DFT results

Calculations on Ca2Ru3O8(100) [No. 12] with r2SCAN yield a surface energy per unit area of 1.07 J/m^2.